| formula | symmetry | functional | energy spacing of the two uppermost valence bands [eV] |
|---|---|---|---|
| K4CaF6 | R-3c | DFT-r2SCAN | 0.00 |
| CsLiCeCl6 | P-31c | r2SCAN+rVV10 | 0.00 |
| AgCuHgGeS4 | I-4 | DFT-r2SCAN | 0.00 |
| InO | I4/mmm | DFT-r2SCAN | 1.48 |
| LiScHfO4 | Imma | DFT-r2SCAN | 0.00 |
| CdTcO4Br | C2/m | DFT-r2SCAN | 0.28 |
| Cs2Li3GaSe4 | Ibam | r2SCAN+rVV10 | 0.01 |
| BaZr4N6 | Cmcm | DFT-r2SCAN | 0.00 |
| KNa2NpO5 | Immm | DFT-r2SCAN | 0.10 |
| Y3BO6 | Cmc21 | DFT-r2SCAN | 0.11 |
| C12H14O5S | P-1 | r2SCAN+rVV10 | 0.01 |
| C18H26Cl2N2 | P-1 | r2SCAN+rVV10 | 0.04 |
| C20H14O4 | P-1 | r2SCAN+rVV10 | 0.13 |
| La2O2Se | P-3m1 | DFT-r2SCAN | 0.00 |
| K2CeBr4Cl2 | C2/m | r2SCAN+rVV10 | 0.14 |
| Cd3AsI3 | Pm | r2SCAN+rVV10 | 0.16 |